- zinc blende AlN co-doped with 4.17% Sr and 4.17% Zr on the cation sites, zero external stress, random alloy modelled by one Al44Sr2Zr2N48 SQS: DFT (r2SCAN) (remark: not checked against measurements) lattice parameter a 4.443 angstrom
- layered hexagonal (held flat) GaN with Zn on 8.33% of the cation sites and Zr on 8.33% of the cation sites, clamped to the wurtzite phase's (0001) plane at +2% biaxial strain, one quasi-random Ga40Zn4Zr4N48 cell: DFT (PBEsol) (remark: not checked against measurements) lattice parameter a 3.291 angstrom, lattice constant c 4.860 angstrom
- rocksalt-structured ZnO with substitutional Hf (4.17% of cation sites) and charge-compensating cation vacancies (4.17% of cation sites), zero external stress, random alloy modelled by one Zn44Hf2O48 SQS: DFT (PBEsol) (remark: not checked against measurements) lattice parameter a 4.272 angstrom
- Ca+Ti co-substituted rocksalt Al0.67Sc0.33N (cation-site fractions: 4.17% Ca, 4.17% Ti), zero external stress, random alloy modelled by one Al28Sc16Ti2Ca2N48 SQS: DFT-LDA (remark: not checked against measurements) lattice parameter a 4.218 angstrom
- rutile TiO2 codoped with 4 Mg_Ti and 8 Sb_Ti per 12 f.u., lowest-energy configuration found, zero stress, space group P42/mnm, axes of the ideal rutile cell with a ≤ b: DFT-LDA (remark: not checked against measurements) lattice parameter a 4.635 angstrom, b lattice parameter 4.635 angstrom, lattice parameter c 3.082 angstrom, cell volume per formula unit 33.10 Å³
- zinc blende GaN co-doped with 6.25% Zn and 2.08% W on the cation sites, zero external stress, random alloy modelled by one Ga44Zn3WN48 SQS: DFT (r2SCAN) (remark: not checked against measurements) lattice parameter a 4.512 angstrom
- NaCl-type CaO with 2 Ba substituted for Ca per 16 formula units, one quasi-random cell, stress-free, space group Fmmm, pseudocubic axes a ≤ b ≤ c: DFT-LDA (remark: not checked against measurements) lattice parameter a 4.812 angstrom, b lattice parameter 4.812 angstrom, lattice parameter c 4.816 angstrom, cell volume per formula unit 27.88 Å³, greatest deviation of any interaxial angle from 90° 0.4 degrees
- layered hexagonal AlN co-doped with 8.33 cat% Mg and 8.33 cat% Si, held flat, ε_xx = ε_yy = +1% referred to the wurtzite phase's (0001) plane, one SQS realization, Al40Mg4Si4N48: r2SCAN+rVV10 (remark: not checked against measurements) lattice parameter a 3.140 angstrom, lattice constant c 4.348 angstrom
- zinc blende ZnO co-doped with 8.33% Na and 8.33% Sc on the cation sites, zero external stress, random alloy modelled by one Zn40Na4Sc4O48 SQS: DFT (r2SCAN) (remark: not checked against measurements) lattice parameter a 4.607 angstrom
- Ca+Hf co-substituted rocksalt Al0.67Sc0.33N (cation-site fractions: 8.33% Ca, 8.33% Hf), zero external stress, random alloy modelled by one Al24Sc16Hf4Ca4N48 SQS: DFT-LDA (remark: not checked against measurements) lattice parameter a 4.292 angstrom
- rock salt AlN with As on 4.17% of the anion sites, stress-free, Al48N46As2 cell: r2SCAN+rVV10 (remark: not checked against measurements) lattice parameter a 4.101 angstrom
- polar Pca2₁ phase of ZrO2 doped with C on 1.56% of anion sites and compensated by vacancies on 1.56% of O sites, Zr32CO62 cell at its equilibrium lattice parameters: r2SCAN+rVV10 (remark: not checked against measurements) lattice parameter a 5.248 angstrom, unit-cell parameter b 5.083 angstrom, lattice constant c 5.105 angstrom
- layered hexagonal GaN co-doped with 8.33 cat% Zn and 8.33 cat% Si, held flat, ε_xx = ε_yy = -2% referred to the wurtzite phase's (0001) plane, one SQS realization, Ga40Zn4Si4N48: DFT-LDA (remark: not checked against measurements) lattice parameter a 3.075 angstrom, lattice constant c 5.309 angstrom
- Pca2₁ HfO2 with Y on 6.25% and P on 6.25% of the cation sites, zero external stress, random alloy modelled by one Hf28Y2P2O64 SQS: DFT-LDA (remark: not checked against measurements) lattice parameter a 5.206 angstrom, unit-cell parameter b 5.008 angstrom, lattice constant c 5.039 angstrom
- layered hexagonal GaN co-doped with 8.33 cat% Ca and 8.33 cat% Hf, held flat, ε_xx = ε_yy = -2% referred to the wurtzite phase's (0001) plane, one SQS realization, Ga40Ca4Hf4N48: DFT (r2SCAN) (remark: not checked against measurements) lattice parameter a 3.204 angstrom, lattice constant c 5.396 angstrom
- Pca2₁ ZrO2 with Mg on 6.25% and Ta on 12.5% of the cation sites, zero external stress, random alloy modelled by one Zr26Ta4Mg2O64 SQS: hybrid DFT (HSE06) (remark: not checked against measurements) lattice parameter a 5.258 angstrom, unit-cell parameter b 5.025 angstrom, lattice constant c 5.062 angstrom
- zinc blende AlN with Ca on 16.7% of the cation sites and Ge on 16.7% of the cation sites, stress-free, one quasi-random Al32Ca8Ge8N48 cell: DFT-LDA (remark: not checked against measurements) lattice parameter a 4.484 angstrom
- layered hexagonal Al0.75Sc0.25N co-doped with 4.17 cat% Ca and 4.17 cat% Hf, held flat, zero external stress, random alloy modelled by one Al32Sc12Hf2Ca2N48 SQS: DFT-LDA (remark: not checked against measurements) lattice parameter a 3.422 angstrom, lattice constant c 4.254 angstrom
- wurtzite ZnO doped with 25% Ca on the cation sites, (0001) film, -2% epitaxial strain, one Zn36Ca12O48 SQS supercell: r2SCAN+rVV10 (remark: not checked against measurements) lattice parameter a 3.303 angstrom, lattice constant c 5.352 angstrom
- Li+Y co-substituted rocksalt ZnO (cation-site fractions: 25% Li, 25% Y), zero external stress, random alloy modelled by one Zn24Li12Y12O48 SQS: DFT-LDA (remark: not checked against measurements) lattice parameter a 4.367 angstrom
- Pca2₁ Hf0.5Zr0.5O2 with 6.25% Sr on cation sites, compensated by vacancies on 3.12% of O sites, (111) film, +2% epitaxial strain, one Hf15Zr15Sr2O62 SQS supercell: DFT (PBEsol) (remark: not checked against measurements) lattice parameter a 5.254 angstrom, unit-cell parameter b 5.086 angstrom, lattice constant c 5.148 angstrom
- zinc blende AlN co-doped with 4.17% Ga and 4.17% Lu on the cation sites, zero external stress, random alloy modelled by one Al44Ga2Lu2N48 SQS: r2SCAN+rVV10 (remark: not checked against measurements) lattice parameter a 4.401 angstrom
- planar-constrained hexagonal h-ZnO doped with Ge on 2.08% of cation sites and charge-balanced by 2.08% cation vacancies, zero external stress, random alloy modelled by one Zn46GeO48 SQS: r2SCAN+rVV10 (remark: not checked against measurements) lattice parameter a 3.413 angstrom, lattice constant c 4.437 angstrom
- perovskite-phase SrHfO3 with Zn occupying 1 of the Hf sites and La occupying 2 of the Sr sites in 8 formula units, most stable configuration found, fully relaxed, P1 symmetry, pseudocubic a ≤ b ≤ c: DFT-LDA (remark: not checked against measurements) lattice parameter a 4.020 angstrom, b lattice parameter 4.030 angstrom, lattice parameter c 4.030 angstrom, cell volume per formula unit 65.27 Å³, average inter-octahedral bond angle at the shared anions 153.6 degrees, greatest deviation of any interaxial angle from 90° 0.7 degrees
- layered hexagonal AlN co-doped with 16.7 cat% Mg and 16.7 cat% Si, held flat, ε_xx = ε_yy = +3% referred to the wurtzite phase's (0001) plane, one SQS realization, Al32Mg8Si8N48: DFT (r2SCAN) (remark: not checked against measurements) lattice parameter a 3.214 angstrom, lattice constant c 4.273 angstrom
- layered hexagonal (held flat) Al0.75Sc0.25N with Hf on 6.25% of the cation sites and compensating vacancies on 2.08% of the cation sites, clamped to the wurtzite phase's (0001) plane at -1% biaxial strain, one quasi-random Al32Sc12Hf3N48 cell: DFT (PBEsol) (remark: not checked against measurements) lattice parameter a 3.249 angstrom, lattice constant c 4.520 angstrom
- layered hexagonal (held flat) ZnO with Li on 25% of the cation sites and Ga on 25% of the cation sites, stress-free, one quasi-random Zn24Li12Ga12O48 cell: DFT-LDA (remark: not checked against measurements) lattice parameter a 3.361 angstrom, lattice constant c 4.280 angstrom
- layered hexagonal (held flat) AlN with P on 2.08% of the anion sites, Al48PN47 cell at its equilibrium lattice parameters: r2SCAN+rVV10 (remark: not checked against measurements) lattice parameter a 3.304 angstrom, lattice constant c 4.177 angstrom
- layered hexagonal GaN co-doped with 8.33 cat% Zn and 8.33 cat% Ti, held flat, ε_xx = ε_yy = -2% referred to the wurtzite phase's (0001) plane, one SQS realization, Ga40Zn4Ti4N48: DFT-LDA (remark: not checked against measurements) lattice parameter a 3.106 angstrom, lattice constant c 5.115 angstrom
- Li+Ti co-substituted rocksalt AlN (cation-site fractions: 8.33% Li, 16.7% Ti), zero external stress, random alloy modelled by one Al36Ti8Li4N48 SQS: DFT (r2SCAN) (remark: not checked against measurements) lattice parameter a 4.091 angstrom
- Na-B co-doped wurtzite ZnO with 16.7% Na and 16.7% B on the cation sites, zero external stress, random alloy modelled by one Zn32Na8B8O48 SQS: DFT (PBEsol) (remark: not checked against measurements) lattice parameter a 3.205 angstrom, lattice constant c 5.150 angstrom
- planar-constrained hexagonal h-AlN doped with Si on 6.25% of cation sites and charge-balanced by 2.08% cation vacancies, ε_xx = ε_yy = -1% referred to the wurtzite phase's (0001) plane, one SQS realization, Al44Si3N48: DFT (r2SCAN) (remark: not checked against measurements) lattice parameter a 3.067 angstrom, lattice constant c 4.516 angstrom